hexagonal ZrCo₃Si₂ in P6/mmm, No. 191, germanium dopant on a silicon site (GeSi), site fraction 1/12; HISS; near-Fermi-level density of states (DOS, window half-width ≈ 0.4 eV): 0.274 states/eV per atom
cubic Sr₃PbO₄ in Pm-3m, No. 221; SCAN; ΔH_f: -2.6 eV/atom
tetragonal CaMg₂Au₂ in I4/mmm, No. 139, lithium dopant on a magnesium site (LiMg), site fraction 1/10; GGA-PBEsol; substitution energy: 0.1 eV
HfSnSi2O8 in Cmmm, neutral H interstitial, 48-atom cell, from the pure elements; OFR2 (remark: doubtful: it includes the strain energy of another functional's geometry); formation enthalpy: 2.1 eV
monoclinic Ba₈Au₂P(100) surface in C2/m, No. 12, 6.6 Å thick film; r2SCAN meta-GGA; electron work function: 2.5 eV
tetragonal VNi₂Al₃(110) surface in P4/mmm, No. 123, 7.8 Å thick film; MACE-MPA-0 (machine-learned potential); surface formation energy: 1.6 J m-2
cubic CmAs(001) surface in Fm-3m, No. 225, 8.7 Å thick film; r2SCAN meta-GGA; near-Fermi-level density of states (DOS, window half-width ≈ 0.2 eV): 0.090 states/eV per atom; DOS spin polarization near E_F: 92.86 %; highest spin magnetic moment among all atomic sites: 6.593 μB
Sn3Ge4 in C2/m, (001) surface, 12.8 Å film, hydrogen-capped; HSE06 hybrid DFT; theoretical minimum direct band gap: 1.081 eV
hexagonal ZrCuAl in P-6m2, No. 187, neutral boron interstitial (Bᵢ), 36 atoms per supercell; r2SCAN meta-GGA; near-Fermi-level density of states (DOS, window half-width ≈ 0.4 eV): 0.505 states/eV per atom
orthorhombic perovskite scandium orthoaluminate, hydrogen dopant on an oxygen site (HO) (site 1 of 2), site fraction 1/24; HSE06 hybrid DFT; a-axis lattice constant: 5.210 Å; lattice parameter b: 7.229 Å; lattice parameter c: 4.924 Å; ⟨d⟩ from the doped site to its 4 NNs: 2.043 Å; ΔV_atom/V_atom: 0.263 %
orthorhombic Ti₃S in Cmcm, No. 63; GGA-PBEsol (remark: without LO-TO splitting); highest Γ-point phonon frequency: 393 cm⁻¹
orthorhombic YSc₂In₃N₆ in Pmm2, No. 25, germanium dopant on an indium site (GeIn) (site 1 of 3), site fraction 1/6; r2SCAN meta-GGA; a-axis lattice constant: 3.274 Å; lattice parameter b: 4.671 Å; lattice parameter c: 9.758 Å; ⟨d⟩ from the doped site to its 6 NNs: 2.239 Å; ΔV_atom/V_atom: -1.103 %
monoclinic Y₂I₃ in C2/m, No. 12; HSE06+D3(BJ); theoretical largest spacing between adjacent energy levels near the Fermi level: 0.957 eV; theoretical occupied-unoccupied gap: 0.957 eV
monoclinic LuBiO₄ in P2₁/c, No. 14; r2SCAN meta-GGA; shortest interatomic distance d_min: 2.061 Å
hexagonal WPt₃ in P6₃/mmc, No. 194, niobium dopant on a tungsten site (NbW), site fraction 1/6; HSE06 hybrid DFT; near-Fermi-level density of states (DOS, window half-width ≈ 0.4 eV): 0.390 states/eV per atom
Ga2Al2N3P in Cmm2, neutral P-on-N antisite (site 2 of 2), 32-atom cell; DFT-LDA; theoretical occupied-unoccupied gap: 0.000 eV
trigonal CaAg₂S₂(11-20) surface in P-3m1, No. 164, 10.3 Å thick film; GGA-PBEsol; electron affinity: 3.8 eV
tetragonal WMoCr(100) surface in P4/nmm, No. 129, 7.6 Å thick film; HSE12s+SOC (remark: doubtful: it includes the strain energy of another functional's geometry); surface formation energy: 3.9 J m-2
Au5Cu in P-62m, (10-10) surface, 8.5 Å film; HSE06 hybrid DFT; electron work function: 4.9 eV
monoclinic Pd₂Au₁₆In₉ in Cm, No. 8, intermediate pair; BEEF-vdW (remark: doubtful: it includes the strain energy of another functional's geometry); pair binding energy (negative = bound): -0.077 eV
monoclinic SrCu₃Ge₂(100) surface in C2/m, No. 12, 21.3 Å thick film; GGA-PBEsol; near-Fermi-level density of states (DOS, window half-width ≈ 0.2 eV): 0.458 states/eV per atom
monoclinic SrMgAu₂Ge₂ in C2/m, No. 12, indium dopant on a gold site (InAu), site fraction 1/8; HSE06 hybrid DFT; near-Fermi-level density of states (DOS, window half-width ≈ 0.4 eV): 0.333 states/eV per atom
rhombohedral Ti₂PS₂ in R-3m, No. 166, hafnium dopant on a titanium site (HfTi), site fraction 1/14; optB88-vdW (remark: doubtful: it includes the strain energy of another functional's geometry); substitution energy: -0.5 eV
MgVCo2 in P4/mmm, (110) surface, 8.1 Å film; r2SCAN meta-GGA (remark: doubtful); mean distance to the closest neighbouring atom: 2.437 Å; separation of the film's two opposite outermost atomic planes: 6.637 Å; shortest interatomic distance d_min: 2.317 Å
tetragonal Li₂RaSiS₄(100) surface in I-42m, No. 121, 13.2 Å thick film; r2SCAN meta-GGA; theoretical minimum direct band gap: 3.146 eV
rhombohedral UAu₂Sn in R-3m, No. 166, arsenic dopant on a tin site (AsSn), site fraction 1/8; MACE-MPA-0 (machine-learned potential); substitution energy: 0.6 eV
hexagonal SrAuBi(11-20) surface in P-6m2, No. 187, 14.3 Å thick film; HSE06 hybrid DFT; near-Fermi-level density of states (DOS, window half-width ≈ 0.2 eV): 0.192 states/eV per atom
tetragonal RbNiC₂N₂Cl in I4/mmm, No. 139, neutral carbon antisite on the chlorine site (CCl), 28 atoms per supercell; OFR2; total spin magnetic moment of the cell: 3.001 μB; highest spin magnetic moment among all atomic sites: 1.526 μB
monoclinic WAs₂ (tungsten diarsenide) in C2/m, No. 12, (010) slab, 4.9 Å thick film; HSE06 hybrid DFT; theoretical bandgap energy: 0.0 eV
MgAl2Te4 in Ama2; WC (remark: doubtful: it includes the strain energy of another functional's geometry); ΔH_f: -0.5 eV/atom
orthorhombic YPd₆Zn₅(010) surface in Cmmm, No. 65, 6.2 Å thick film; r2SCAN meta-GGA; electron work function: 4.4 eV
monoclinic Bi₂Sb₂Se₃Te₃ in P2/m, No. 10, 2D sheet, layer count 1; r2SCAN+D3(BJ); electron affinity: 4.8 eV